Simulation summary

| formula | space group | case | functional | remark | substitution energy E_sub [eV] |
|---|---|---|---|---|---|
| ordered Ge0.375Si0.625 | No. 121 | N dopant on a Ge site (N(Ge)) (site 1 of 2), substituted fraction x = 1/12 | r2SCAN+rVV10 | - | 1.48 |
| TbNi2Si2 | I4/mmm | Ga substituting for Si, 1 in 10 | DFT-PBEsol | - | 0.92 |
| ordered BaSe0.25Te0.75 | No. 47 | S dopant on a Te site (S(Te)) (site 2 of 2), substituted fraction x = 1/12 | r2SCAN+D4 | - | -0.47 |
| Nb3Al2C | No. 213 | P dopant on a C site (P(C)), substituted fraction x = 1/4 | MACE-MPA-0 (machine-learned potential) | - | 0.14 |
| Sr2Ag3InBi4 | No. 21 | Pd dopant on an Ag site (Pd(Ag)) (4-fold site), substituted fraction x = 1/9 | PET-OMAD-S (machine-learned potential) | - | -0.43 |
| MoP | No. 156 | Ta dopant on a Mo site (Ta(Mo)), substituted fraction x = 1/18 | DFT-r2SCAN | - | -0.37 |
| KNaCd2Sb2 | No. 164 | Ba dopant on a K site (Ba(K)), substituted fraction x = 1/4 | DFT-HSE06 | - | -0.85 |
| In6PAs2Sb3 | No. 1 | Sn dopant on an In site (Sn(In)) (site 5 of 6), substituted fraction x = 1/12 | rVV10 | doubtful: it includes the strain energy of another functional's geometry | 0.28 |
| NbMoS2Se2 | Pm | P substituting for Se (site 4 of 4), 1 in 8 | r2SCAN+D3(BJ) | - | 1.61 |
| Sr2RuCo3Ge4 | C222 | Ir substituting for Co (site 2 of 3), 1 in 9 | DFT-PBEsol | doubtful: it relaxed to a cell whose proportions differ from the given one's by over 8% | -0.53 |
| Ca2N | R-3m | O substituting for N, 1 in 16 | SCAN+rVV10 | doubtful: it includes the strain energy of another functional's geometry | -3.77 |
| Ti2Ag | No. 139 | Y dopant on an Ag site (Y(Ag)), substituted fraction x = 1/9 | DFT-HSE06 | - | 1.52 |